Crystal, Symmetry, System, Functional, Result
Sc₂VPO₈, "I4̄m2, No. 119", at 6 gigapascals, HSE06, lattice parameter along the a axis 6.616 Å; lattice parameter c 5.901 Å; calculated density 3.854 g/cc; mean nearest-neighbour distance 1.691 Å; shortest V–neighbor distance in the first coordination shell 1.679 Å; maximum distance from V to its first-shell neighbors 1.679 Å
W₃Au, "Pm3̄n, No. 223", "+1.6% [111] uniaxial strain, lateral dimensions fixed", HSE06, computed E_gap 0.0 eV
Mo2TaSnS8, Amm2, -, HSE06+D3(BJ), electronic DOS in a window of about ±0.4 eV centered on the Fermi energy 0.249 states/eV per atom
NbAu₂Co, "P4/mmm, No. 123", lattice fixed to that of NbIr₂Co, SCAN+rVV10, net magnetization 0.5 μB per atom